Computed values

| Compound | Space group | Theory | Result |
|---|---|---|---|
| Hf7SiO16 | P-1, #2 | r²SCAN | field gradient Vzz (Si) 2.93 ×10²¹ V/m²; field gradient's asymmetry (Si) 0.70 |
| GaPO4·H2O | C2/c, #15 | r²SCAN | field gradient Vzz (Ga) 11.1 ×10²¹ V/m²; field gradient's asymmetry (Ga) 0.29; quadrupole coupling size (Ga) 45.9 MHz; highest NQR line (Ga) 23.3 MHz; field gradient Vzz (H) 2.32 ×10²¹ V/m²; field gradient's asymmetry (H) 0.06 |